First-principles data

According to SevenNet-0 (machine-learned potential), a neutral Zr-on-Hf antisite in Hf3ZrN (Pm-3m) (35-atom cell, from the pure elements) has an E_f of 0.07 eV.

According to PET-OMAD-S (machine-learned potential), a neutral zirconium vacancy defect (site 1 of 2) in Zr₃NbC₄ (#65) (32-atom cell, μi = μi(pure element)) has an E_f of 8.01 eV.

At the BLYP level, a neutral carbon interstitial defect in Ca₂Zn₃Ga₄Sn (#115) (30-atom cell, μi = μi(pure element)) (remark: doubtful: it includes the strain energy of another functional's geometry) shows an E_f of 2.42 eV.

At the DFT-HSE06 level, a neutral Ta vacancy in Ta2NbN3 (P63/mmc) (48-atom cell, from the pure elements) (remark: doubtful: it includes the strain energy of another functional's geometry) shows an E_f of 3.14 eV.

At the PET-MAD-S 1.6 (machine-learned potential) level, a neutral zirconium vacancy defect in ordered Hf₀.₅Zr₀.₅AuGe₂ (#99) (32-atom cell, μi = μi(pure element)) shows an E_f of 3.27 eV.

At the DFT (LDA) level, a neutral niobium-on-scandium antisite defect in ScNbCo₄ (#216) (24-atom cell, μi = μi(pure element)) (remark: doubtful: it includes the strain energy of another functional's geometry) shows an E_f of 0.75 eV.

At the DFT (LDA) level, a neutral aluminum vacancy defect in BaAlGe (#187) (24-atom cell, μi = μi(pure element)) (remark: doubtful: it includes the strain energy of another functional's geometry) shows an E_f of 1.18 eV.

According to DFT-PBEsol, a neutral hafnium vacancy defect (site 1 of 3) in Hf₅Ti₂C₇ (#12) (42-atom cell, μi = μi(pure element)) has an E_f of 9.62 eV.

According to DFT-PBEsol, a neutral silicon-on-palladium antisite defect (5-fold site) in Sr₂Pd₃AlSi₄ (#115) (30-atom cell, μi = μi(pure element)) has an E_f of 0.87 eV.

At the optPBE-vdW level, a neutral vanadium-on-niobium antisite defect in NbVC (#12) (36-atom cell, μi = μi(pure element)) (remark: doubtful: it includes the strain energy of another functional's geometry) shows an E_f of -0.06 eV.

At the DFT-HSE06 level, a neutral cerium vacancy defect in CeAl₂Ge₂ (#164) (30-atom cell, μi = μi(pure element)) (remark: doubtful: it includes the strain energy of another functional's geometry) shows an E_f of 1.08 eV.

According to DFT-r2SCAN, a neutral boron vacancy defect in Pd₆Ag₂B (#225) (36-atom cell, μi = μi(pure element)) (remark: doubtful) has an E_f of 1.57 eV.